Simulation summary

DFT (r2SCAN) predicts that Lu2OsO5 (C2/m) has a net moment of 0.12 μB per atom.
DFT (PBE) predicts that silica (SiO$_2$) (No. 14) has an energy of formation of -2.54 eV per atom. As measured, SiO2 (alpha, P3121) has a formation enthalpy of -910.94 kJ/mol, or -3.1471 eV/atom (298 K).
DFT (PBE) predicts that NaZnZr$_2$F$_{11}$ (No. 12) has a calculated least direct gap of 6.01 eV.
r2SCAN+U predicts that LiMn2AsO6 (R3) has a volume of 9.9 Å³ per atom.
DFT (PBE) gives CeTa$_4$B$_4$ (No. 71) an energy of formation of -0.57 eV per atom.
DFT (r2SCAN) gives ZrTl (No. 140) a volume of 23.3 Å³ per atom.
DFT (r2SCAN) predicts that lithium tetrafluoroborate (LiBF$_4$) (No. 146) has a net moment of 0.00 μB per atom.
DFT (PBE) gives BeIn$_2$S$_4$ (No. 227) a net moment of 0.00 μB per atom.